DFT results

r2SCAN run on GaZrTe [P4/nmm] finished: E_f = -0.8 eV per atom
r2SCAN+rVV10 run on monoclinic Bi2OSe2 [#14] finished: E_f = -0.7 eV per atom
r2SCAN run on SrGe(BO3)2 [P21/c] finished: E_f = -2.5 eV per atom
r2SCAN+U run on Li13Co6RuO20 [P1] finished: E_f = -1.7 eV per atom
HSE06+D3 run on Na2LaBiS4 [C2] finished: E_f = -1.5 eV per atom
HSEsol run on cubic ordered Cs0.75Rb0.25Br [#221] finished: E_f = -1.9 eV per atom
r2SCAN+rVV10 run on orthorhombic AlNiTa [#63] finished: E_f = -0.5 eV per atom
r2SCAN run on Lu3Pt5Al6 [I4/mmm] finished: E_f = -1.1 eV per atom
r2SCAN run on rhombohedral Cs2O5Ti2 [#155] finished: E_f = -2.9 eV per atom
r2SCAN run on CuMgF4 [P21/c] finished: E_f = -2.8 eV per atom
r2SCAN run on orthorhombic F4Pd [#33] finished: E_f = -1.4 eV per atom
PBE run on tetragonal Au2BiLa2 [#127] finished: E_f = -0.9 eV per atom
r2SCAN run on orthorhombic Mn5N4V [#65] finished: E_f = -0.6 eV per atom
HSE06 run on orthorhombic NaO3 [#44] finished: E_f = -0.5 eV per atom
r2SCAN run on orthorhombic Ge2Sr [#65] finished: E_f = -0.5 eV per atom
r2SCAN+rVV10 run on KHBOF3 [P21] finished: E_f = -2.7 eV per atom